Simulation summary

Q: What does HSE06 give for a Ge dangling bond with three O back-bonds plus an added F atom near the interface between GeO₂ and Ge(111) (z = 5.9 Å into amorphous GeO₂, with z = 0 at interface 2) (remark: one site in one model; its depth differs with its charge; the site was built around H, so may be tight; a lower structure may be missing; not checked against measurements)?
A: The binding energy of F referenced to interstitial F (5.9 Å into the amorphous GeO₂), Fermi energy at the VBM of Ge, positive = bound is 2.30 eV and the E_b,F (positive if bound) w.r.t. interstitial F 5.9 Å into amorphous GeO₂ at mid-gap E_F of Ge is 2.30 eV.